{"compound": "Cr3Si-type Mo3Si", "system": "vanadium at the silicon position, on 1 of 8 sublattice sites", "method": "r²SCAN", "electronic DOS in a window of about ±0.4 eV centered on the Fermi energy [states/eV per atom]": 0.546}
{"compound": "CsI4", "space_group": "P21/c", "system": "(001) surface, 15.3 Å film", "method": "r²SCAN", "valence band maximum below the vacuum level [eV]": 5.67}
{"compound": "W2Fe3P", "space_group": "P63/mmc, hexagonal", "system": "(10-10)-oriented surface, d_slab = 8.2 Å", "method": "GGA-PBEsol", "E_vac − E_F [eV]": 4.77}
{"compound": "Al4As3Sb", "space_group": "I212121, orthorhombic", "system": "neutral missing antimony atom, pure-element reservoirs, 32-atom supercell", "method": "GGA-PBEsol", "defect formation energy [eV]": 3.13}